First-principles data

A surface Ti atom (bonded to 5 O, and to F of the adsorbate; 1.6 Å below the adsorbate-free surface's top heavy atom; one of 3 alike) beside intact adsorbed HfF4 on hydroxylated anatase TiO2(001), with 4.7 terminal OH per nm² (coverage 0.78 per nm²) was studied in r2SCAN ΔSCF on r2SCAN+rVV10 geometries (remark: its lab check passed, but had no case like this; the real surface's full reconstruction is left out; its calibration, in a metal, may not carry over; less sure for a transition metal in a compound), where its Ti 2p3/2 BE (vs. E_vac of the adsorbate-free surface, one-point calibration to experiment) equals 463.54 eV. A surface Ti atom (bonded to 5 N, and to C of the adsorbate; 0.1 Å above the adsorbate-free surface's top heavy atom) beside the adsorbed product of the step GaMe3 → GaMe2* + Me* on bare TiN(100) (coverage 0.86 per nm²) was studied in RPBE ΔSCF on r2SCAN+rVV10 geometries (remark: its lab check passed, but had no case like this; the program warned about the relaxation's electronic state; its calibration, in a metal, may not carry over; the product may have lower forms), where its Ti 2p3/2 core-level binding energy relative to EF (calibrated against one experimental peak) equals 455.06 eV.